First-principles data

Q: What does r²SCAN give for an additional O atom in a-W39Si23N38 (averaged over structural models) (remark: not checked against measurements; a most stable site has a host atom moved to another place, and a lower one may have been missed; a site's energy may be too low, if the glass itself settled; a cell of the glass isn't fully settled; a learned potential made the glass)?
A: The zero-point correction to the solution energy at the most stable site (from triplet O2 gas) is 0.05 eV.

Task: estimate the r²SCAN result for an additional N atom in a-W4N (averaged over structural models) (remark: not checked against measurements; the glass itself settled at a site, which makes this unsure; a learned potential made the glass).
Answer: zero-point correction to the solution energy at the most stable site (from N2 gas) 0.03 eV

Q: What does r²SCAN give for an additional H atom in a-W4N (averaged over structural models) (remark: not checked against measurements; a learned potential made the glass)?
A: The zero-point correction to the solution energy at the most stable site (from H2 gas) is 0.07 eV, the zero-point correction to the activation energy of permeation (from H2 gas) is 0.08 eV and the zero-point correction to the activation energy of diffusion is 0.02 eV.